Calculated properties

r2SCAN gives the (11-20) surface of IrCo3Ni2 (space group P3m1) (3.8 Å film) a magnetic moment per atom of 1.43 Bohr magnetons per atom.

LDA gives the neutral point defect V_Ni (site 2 of 3) in AuNi4Y2As3 (space group P-4m2) (30-atom host supercell, chemical potentials taken from the elemental phases) (remark: doubtful: it includes the strain energy of another functional's geometry) an E_form of 0.86 eV.